DFT results

Crystal; Case; Method; Remark; Binding energy of both co-adsorbed molecules before reaction, negative if bound [eV]
low-cristobalite SiO2(101) with 4.9 single silanol groups per square nanometre; "reaction O-AlMe2* + H2O + H2O → O-AlMe(OH)* + CH4 + H2O (co-reactant's ligand exchange; following O-H* + AlMe3 → O-AlMe2* + CH4; the grafted Al is bonded to one O and one OH of the surface), A = 1.63 nm² per surface cell"; ωB97M-V//r2SCAN+rVV10 with a CCSD(T) cluster correction; "not checked against measurements; other bonds change too"; -1.29